Calculated properties

[optB88-vdW on rev-vdW-DF2 geometries] pristine TiN(100), ordered monolayer of the carboxylic acid C12H24O3 (R-COOH → RCOO* + ½ H2, R = 11-hydroxyundecyl), 2-molecule cell, 3.2 molecules/nm² (remark: not checked against measurements; noisy by about 0.05 eV): work function of the bare surface = 3.19 eV
[optB88-vdW on rev-vdW-DF2 geometries] clean Nb(110), ordered monolayer of the amine C12H27N (R-NH2 → RNH2*, R = dodecyl), 2-molecule cell, 3.72 molecules/nm² (remark: not checked against measurements; noisy by about 0.05 eV): work function of the bare surface = 4.70 eV
[rev-vdW-DF2] clean Al(111), ordered monolayer of the phosphonic acid C18H39O3P (R-PO(OH)2 → RPO3H* + ½ H2, R = octadecyl), 1-molecule cell, 3.63 molecules/nm² (remark: not checked against measurements): work function of the bare surface = 4.27 eV
[rev-vdW-DF2] clean Re(0001), ordered monolayer of the thiol C6H6S (R-SH → RS* + ½ H2, R = phenyl), 2-molecule cell, 3.81 molecules/nm² (remark: not checked against measurements): work function of the bare surface = 5.28 eV
[optB88-vdW on rev-vdW-DF2 geometries] clean Cu(100), ordered monolayer of the alcohol C18H38O (R-OH → RO* + ½ H2, R = octadecyl), 2-molecule cell, 4.51 molecules/nm² (remark: not checked against measurements; noisy by about 0.05 eV): work function of the bare surface = 4.83 eV
[rev-vdW-DF2] clean Ir(111), ordered monolayer of the thiol C2H6S (R-SH → RS* + ½ H2, R = ethyl), 1-molecule cell, 3.93 molecules/nm² (remark: not checked against measurements): work function of the bare surface = 5.77 eV
[optB88-vdW on rev-vdW-DF2 geometries] clean Rh(111), ordered monolayer of the sulfonic acid C8H18O3S (R-SO3H → RSO3* + ½ H2, R = octyl), 1-molecule cell, 3.22 molecules/nm² (remark: not checked against measurements; noisy by about 0.05 eV): work function of the bare surface = 5.46 eV
[optB88-vdW on rev-vdW-DF2 geometries] pristine NiAl(110), ordered monolayer of the carboxylic acid C13H26O2 (R-COOH → RCOO* + ½ H2, R = dodecyl), 2-molecule cell, 3.46 molecules/nm² (remark: not checked against measurements; noisy by about 0.05 eV): work function of the bare surface = 4.88 eV